First-principles data

BiSbTe$_{3}$ (space group R3m) | r²SCAN+D3(BJ) | formation energy from the elements -0.20 eV atom⁻¹
D019 InTi$_{3}$ | LDA (remark: doubtful) | DOS near E$_{F}$ (about ±0.2 eV) 0.869 states/eV per atom
Ba$_{2}$CoNiO$_{5}$ (space group P4/mmm) | TPSS | DOS near E$_{F}$ (about ±0.4 eV) 0.667 states/eV per atom | spin polarization P close to the Fermi level -77.26 % | max. atomic spin moment m$_{s}$ 2.469 μ_B
Ga6N3P2As (space group P3m1), Mg substituting for Ga (site 1 of 6), 16.7% Mg | r²SCAN+D3(BJ) | DOS near E$_{F}$ (about ±0.4 eV) 0.141 states/eV per atom
MoNbSe$_{4}$ (space group Cm), neutral Se-on-Mo antisite (SeMo), vs. pure elements, 36 atoms/cell | PBE+D3(BJ) | formation energy E$_{f}$ 3.35 eV
zinc-blende MgSe | HSE06@PBE | calculated E$_{g}$ 3.56 eV [observed: band gap = 4.05 eV (zinc blende, 300 K)]
GaIn$_{4}$P$_{5}$ (space group Cm) | MACE-MPA-0+D3(BJ) (machine-learned potential) | V/N 24.8 Å^3/atom
anatase-type O$_{2}$Zr(001) surface (space group I4$_{1}$/amd), 5.3 Å thick | PBEsol | ionization potential (IP) 5.94 eV
NbO$_{4}$W(010) surface (space group Cmmm), 14.1 Å thick | PBE | DOS near E$_{F}$ (about ±0.2 eV) 0.491 states/eV per atom
Ge$_{4}$ScTa (space group F222) | PBEsol | V/N 16.5 Å^3/atom
O$_{4}$SrW (space group I4$_{1}$/amd), vanadium substitutional on W, 12.5% V-doped | PBE | unit-cell edge length a 7.765 Å | unit-cell parameter c 6.898 Å | mean dopant-site bond length (CN = 4) 1.722 Å | change in average atomic volume -0.568 %
Ni5Ag2 (space group C2/m) | PBE | total magnetic moment per atom 0.39 μ_B/atom
rock-salt TaC (space group Fm-3m), (110) surface, 9.4 Å film | PBE (remark: doubtful: it includes the strain energy of another functional's geometry) | surface energy σ 3.20 J/m² [observed: TaC (phase not stated): mean surface energy = 1.29 J/m² (1373 K)]
Ga$_{4}$SSe$_{3}$ (space group P3m1), neutral S vacancy defect (VS), 32-atom supercell | PBE+D3(BJ) | average outward displacement of the defect's nearest neighbors -0.150 Å | maximum change in position of a host atom 0.150 Å
MoW(100) surface (space group Cmmm), 11.1 Å thick | PBEsol | DOS near E$_{F}$ (about ±0.2 eV) 0.909 states/eV per atom
CoFeScTa (space group P4mm) | r²SCAN | total magnetic moment per atom 0.29 μ_B/atom